## rhombohedral SrYSnSb₃ (R3̄m)
r²SCAN results
formation enthalpy: -0.85 eV/atom

## rhombohedral Ca₂Si₃S (R3̄m)
r²SCAN results
formation enthalpy: -1.01 eV/atom